Calculated properties

## the reaction MoO(PhEt)* → Mo(PhEt)* + O* on Mo(111), PhEt: ethylbenzene
rev-vdW-DF2 results
remark: this method missed its lab check
E_a from the adsorbed reactant: 0.81 eV

## reaction Ru(dmbd)(CO)3* → Ru(dmbd)(CO)2* + CO* on Ru(0001) precovered with 1.3 dmbd per nm², 1.59 nm² cell, dmbd: 2,3-dimethylbutadiene
rev-vdW-DF2 results
remark: this method missed its lab check on clean surfaces' barriers; a ligand is bound by another atom than usual
E_a from the adsorbed reactant: 0.17 eV